Calculated properties

An In atom (bonded to 5 O; 3.46 Å from the defect) at an O vacancy holding one H (charge -1; as H on metal; the missing O was bonded to 1 In, 1 Ga and 1 Zn; nearest metals In at 1.6 Å, Ga at 1.7 Å, Zn at 2.5 Å, Zn at 2.7 Å and Ga at 3.7 Å) in amorphous InGaZnO₄ was studied in r2SCAN (remark: such values missed their lab check, which had only other elements; a learned potential made the glass; metals trap two of the electrons, and in HSE06 such forms are almost never as stable as charge +1), where its quadrupole coupling C_Q of ¹¹⁵In equals 194 MHz and its field-gradient asymmetry η equals 0.62.